Calculated properties

Compound; Symmetry; Functional; Result
monoclinic IrGe2; C2/m, #12; DFT-r2SCAN; ρλ along the worst axis 35.6 ×10⁻¹⁶ Ω m²
tetragonal Al3Mn; I4/mmm, #139; DFT-r2SCAN; ρλ along the worst axis 21.0 ×10⁻¹⁶ Ω m²
monoclinic Cu2CoY8; C2/m, #12; DFT-r2SCAN; "ρλ along the worst axis 45.6 ×10⁻¹⁶ Ω m²; current spin polarisation P 42 %"
La4SnSbS2; P2/m; r2SCAN+rVV10; ρλ along the worst axis 32.4 ×10⁻¹⁶ Ω m²
Sr2Zn3InAl4; P-4m2; DFT-r2SCAN; ρλ along the worst axis 21.3 ×10⁻¹⁶ Ω m²
monoclinic RhLa2Te; P21/m, #11; r2SCAN+rVV10; ρλ along the worst axis 36.9 ×10⁻¹⁶ Ω m²
orthorhombic Zn4AuCu8; Pmm2, #25; DFT-r2SCAN; ρλ along the worst axis 13.0 ×10⁻¹⁶ Ω m²
orthorhombic CoLa2S; Cmcm, #63; r2SCAN+rVV10; ρλ along the worst axis 655 ×10⁻¹⁶ Ω m²
tetragonal Pt2NiSc3; P4/mmm, #123; DFT-r2SCAN; ρλ along the worst axis 8.36 ×10⁻¹⁶ Ω m²
tetragonal AuIr4Nb5; P4/mmm, #123; DFT-r2SCAN; ρλ along the worst axis 14.3 ×10⁻¹⁶ Ω m²
tetragonal RhGdSi3; I4mm, #107; DFT-r2SCAN; ρλ along the worst axis 27.1 ×10⁻¹⁶ Ω m²
orthorhombic Pt6Ir2Rh; Fmmm, #69; DFT-r2SCAN; "ρλ along the worst axis 5.87 ×10⁻¹⁶ Ω m²; current spin polarisation P -8 %"
tetragonal AgPd14Sb; P4/mmm, #123; DFT-r2SCAN; ρλ along the worst axis 11.6 ×10⁻¹⁶ Ω m²
MgNi7P2; I4/mmm; DFT-r2SCAN; ρλ along the worst axis 14.9 ×10⁻¹⁶ Ω m²
tetragonal In8MgSr2; P4/mmm, #123; DFT-r2SCAN; ρλ along the worst axis 15.9 ×10⁻¹⁶ Ω m²
monoclinic IrBa8F2; C2/m, #12; r2SCAN+rVV10; "ρλ along the worst axis 77.2 ×10⁻¹⁶ Ω m²; current spin polarisation P 17 %"
monoclinic Ga7Zn2Mg2; C2/m, #12; DFT-r2SCAN; ρλ along the worst axis 16.1 ×10⁻¹⁶ Ω m²
monoclinic PtBa2Si; P21/m, #11; DFT-r2SCAN; ρλ along the worst axis 124 ×10⁻¹⁶ Ω m²
monoclinic La3PSe2; C2/m, #12; r2SCAN+rVV10; ρλ along the worst axis 23.3 ×10⁻¹⁶ Ω m²
Ti3WIr2; Cmmm; DFT-r2SCAN; ρλ along the worst axis 30.3 ×10⁻¹⁶ Ω m²
Cu8Ge; I4/mmm; DFT-r2SCAN; ρλ along the worst axis 9.67 ×10⁻¹⁶ Ω m²
tetragonal Cu8Pd; I4/mmm, #139; DFT-r2SCAN; ρλ along the worst axis 11.2 ×10⁻¹⁶ Ω m²
Sr5Rh19P12; P-62m; DFT-r2SCAN; ρλ along the worst axis 71.5 ×10⁻¹⁶ Ω m²
tetragonal La4Sb2O; I4/mmm, #139; r2SCAN+rVV10; ρλ along the worst axis 30.0 ×10⁻¹⁶ Ω m²
Mg4RhIrSi2; P-6m2; DFT-r2SCAN; ρλ along the worst axis 431 ×10⁻¹⁶ Ω m²
tetragonal AgFeSc2C; P4/mmm, #123; DFT-r2SCAN; ρλ along the worst axis 24.9 ×10⁻¹⁶ Ω m²
tetragonal Cu2NpGe2; I4/mmm, #139; DFT-r2SCAN; ρλ along the worst axis 23.0 ×10⁻¹⁶ Ω m²
Hf2CoIr; P4/mmm; DFT-r2SCAN; "ρλ along the worst axis 53.4 ×10⁻¹⁶ Ω m²; current spin polarisation P 25 %"
Y2AuAl; Amm2; DFT-r2SCAN; ρλ along the worst axis 39.0 ×10⁻¹⁶ Ω m²
CrMn2Zn; P4/mmm; DFT-r2SCAN; "ρλ along the worst axis 14.2 ×10⁻¹⁶ Ω m²; current spin polarisation P 51 %"
ScPd4Ag3; I4/mmm; DFT-r2SCAN; ρλ along the worst axis 20.7 ×10⁻¹⁶ Ω m²
hexagonal Ga3AgY3Ge2; P-62m, #189; DFT-r2SCAN; ρλ along the worst axis 24.6 ×10⁻¹⁶ Ω m²